| Formula | Case | Method | Remark | Energetically favored charge state with the Fermi level at the top of the valence band of amorphous InGaZnO$_{4}$ [e] | Most stable charge state when E$_{F}$ lies at the CBM of a-InGaZnO$_{4}$ [e] |
|---|---|---|---|---|---|
| substitutional Cu on an Ga site with added H near the amorphous Al$_{2}$O$_{3}$/amorphous InGaZnO$_{4}$ interface | at a depth of 1.9 Å in amorphous InGaZnO$_{4}$ from interface 1 | DFT (r2SCAN) | one site in one model; shallow levels aren't counted | 1 | 0.00 |
| oxygen vacancy near the a-SiO$_{2}$/a-InGaZnO$_{4}$ interface (model 2) | at a depth of 1.7 Å in amorphous SiO$_{2}$ from interface 1 | TASK | one site in one model; shallow levels aren't counted; includes a wider rearrangement of the stack | 2 | 0.00 |